{"formula": "rutile MgF₂", "sg": "P4₂/mnm, No. 136", "case": "neutral vacancy on the F sublattice (VF), supercell of 24 atoms", "xc": "HSE06@PBE", "remark": "doubtful", "net spin magnetization integrated over the cell [μB]": 1, "largest atomic spin magnetic moment [μB]": 0.037}